Simulation summary

When B on Ga's site in wurtzite GaN in P63mc (charge +1, spin 1/2, about C3v symmetry, nucleus: Ga with 4 N at 1.93 to 1.94 Å, 1.93 Å from the atom with the most spin, mean of 3 alike) is calculated with PBEsol on HSE06 geometries (remark: the isotropic part lacks core polarization), the isotropic ⁶⁹Ga hyperfine coupling a is -76.8 MHz and the axial ⁶⁹Ga hyperfine coupling b (A∥ = a + 2b) is -1.45 MHz.